Computed values

an N vacancy near the interface of SiO2 on GaN(1-100) (6.2 Å into the GaN from interface 1, total charge +2, reaction: H in the N vacancy → the vacancy + H on a nearby anion) was studied in r2SCAN (remark: one path at one site in one model; a higher saddle may be missing; not checked against measurements), where its forward reaction barrier equals 2.18 eV and its activation energy for the reverse reaction, Ea,r equals 0.99 eV. a missing nitrogen atom near the interface of Al0.5Ga0.5N coherently grown on GaN(0001) (1.0 Å into the Al0.5Ga0.5N from interface 1, the Ga face, (0001), of GaN against Al0.5Ga0.5N, total charge +2, reaction: H in the N vacancy → the vacancy + H on a nearby anion) was studied in r2SCAN (remark: one path at one site in one model; not checked against measurements), where its forward reaction barrier equals 2.31 eV. Within HISS, oxygen vacancy near the HfO2/GaAs(110) interface (0.0 Å into the GaAs from interface 1, the upper (110) face of GaAs against HfO2, total charge +1, reaction: H in the O vacancy → the vacancy + H on a nearby anion) (remark: one path at one site in one model; not checked against measurements) is found to have a forward reaction barrier of 1.76 eV, an activation energy for the reverse reaction, Ea,r of 0.78 eV and a reaction energy, ΔE of 0.98 eV. an O vacancy near the interface of amorphous HfO2 on amorphous SiO2 (2.9 Å into the amorphous HfO2 from interface 2, total charge +1, reaction: H in the O vacancy → the vacancy + H on a nearby anion) was studied in HISS (remark: one path at one site in one model; not checked against measurements), where its forward reaction barrier equals 3.50 eV.